Computed values

formula & symmetry & case & functional & remark & result \\
\hline
the gas-phase reaction AlCl2(NHiPr) → AlHCl2 + HN=CMe2 & - & - & PBE0-D3(BJ) & not checked against measurements; the saddle lies below the separated products & Δ‡H at 298 K (one step) 120.4 kJ/mol; one-step entropy change on activation at 298 K and 1 bar -8 J/(mol K) \\
Al$_3$Os$_2$ & I4/mmm, No. 139 & migration of a lattice Os atom into a neighboring V_Os site, d = 3.03 Å, Δ(x, y, z) = (0, 0, 0.21) in fractional coordinates & RPBE + a wind-force scattering model & the same calculation in r2SCAN missed its lab check; its sign is often wrong in transition metals & electron-wind coefficient K = Z*$_{wind}$ ρ for current along the jump (negative for a push along the electron flow) -227 μΩ cm \\